Computed values

When GePS (Pnna, no. 52) is calculated with hybrid DFT (HSE06), the calculated monolayer band gap is 2.97 eV. When double perovskite Ca2FeOsO6(10-1) surface (terminated by a half-occupied layer of O, with a half-occupied layer of O, O, Ca2FeOs, O, 2 O, 2 O and O beneath, from the bulk band edges) is calculated with hybrid DFT (HSE06), the ionization potential (IP) is 5.81 eV. When Ba6Si2O(001) surface (P21/c, no. 14) (terminated by a half-occupied layer of O, with 2 Ba beneath, from the bulk band edges) is calculated with hybrid DFT (HSE06), the ionization potential (IP) is 2.27 eV. We ran DFT (r2SCAN) on a neutral B vacancy in BaIn(BO3)F2 (P63/m) (B-rich) and found that its formation energy is 9.78 eV.